Simulation summary

[LMBJ] MgCd₂Se₂Te in Cm, No. 8: calculated min. direct gap = 2.085 eV
[DFT-HSE06] FrCs₄HBr₄ in I4/m, No. 87, +3% uniaxial deformation along [100]: lattice parameter c = 7.237 Å, volumetric mass density = 3.696 g cm⁻³, ⟨dNN⟩ = 3.527 Å, shortest Cs–X distance (X in the first shell) = 3.409 Å, maximum distance from Cs to its first-shell neighbors = 3.877 Å, average lateral strain = -0.683 %
[r2SCAN+D3(BJ)] cubic monocalcium silicate perovskite: min. optical phonon freq. at Γ (imag. as negative) = 240.5 cm⁻¹, average high-frequency dielectric constant = 3.545, n∞ (orientational average) = 1.883, optical birefringence (extraordinary minus ordinary) = 0.000; vs expt.: CaSiO3 (phase not stated): refractive index = 1.61; CaSiO3 (wollastonite, P-1): size of the birefringence = 0.014 (single crystal, at 589 nm)
[vdW-DF2] InBiTe2 in R3m: CBM effective mass = 0.16 mₑ